r²SCAN on HSE06 geometries run on wurtzite GaN, defect pair of a vacancy on the N sublattice and a Fe-on-Ga substitution, charge 0, spin 2, about Cs symmetry, nucleus: Ga with 3 N at 1.94 Å, 3.08 Å from the atom with the most spin (remark: the isotropic part lacks core polarization; in a test radical the isotropic part was over 25% off the all-electron value) finished: isotropic ⁶⁹Ga hyperfine coupling a = 21.5 MHz, axial ⁶⁹Ga hyperfine coupling b (A∥ = a + 2b) = 1.51 MHz